MACE-MPA-0 (machine-learned potential) gives ZrHf3C3As in Pmmm, orthorhombic a bulk elastic modulus of 193 GPa.
SevenNet-l3i5 (machine-learned potential) predicts that SrPtZn in Ima2 has a bulk elastic modulus of 62 GPa.
PET-MAD-S 1.6 (machine-learned potential) gives VNb3TaN5 in R3m, rhombohedral a bulk elastic modulus of 250 GPa.
PBE predicts that ScIn3O6 in R3, rhombohedral has a bulk elastic modulus of 157 GPa.
rigid-ion Morse (force field) gives Zn4GeSiO8 in I-4, tetragonal a bulk elastic modulus of 137 GPa.
MACE-MPA-0 (machine-learned potential) predicts that CoFeMn in P3m1, trigonal has a bulk elastic modulus of 124 GPa.
SevenNet-l3i5+D3(BJ) (machine-learned potential) predicts that NbTaLiNaO6 in R3, rhombohedral has a bulk elastic modulus of 88 GPa.
GFN1-xTB (tight binding) gives Al3P2As in I-4m2 a bulk elastic modulus of 69 GPa.